Calculated properties

LaZnGa3 (I4mm), spin-orbit: if heavy by r2SCAN => r2SCAN resistivity of a square wire of width 8 nm at 300 K, including any spin-orbit correction 45.7 μΩ cm
Ti5Ge3 (P63/mcm) by r2SCAN => r2SCAN resistivity of a square wire of width 8 nm at 300 K, including any spin-orbit correction 45.0 μΩ cm, electron transport relaxation time τ_tr at 300 K (Drude model, r2SCAN, incl. any SOC correction) 15.4 fs, ρ_ph(77 K) from Ziman's formula (r2SCAN, with any SOC correction) 6.81 μΩ cm, Drude plasma frequency from r2SCAN, SOC-corrected where applicable 2.38 eV, d ln ρ_e-ph/dT at T = 300 K (r2SCAN, SOC-corrected where applicable) 0.381 % per K, maximum-to-minimum directional resistivity ratio from r2SCAN with any spin-orbit coupling correction 2.09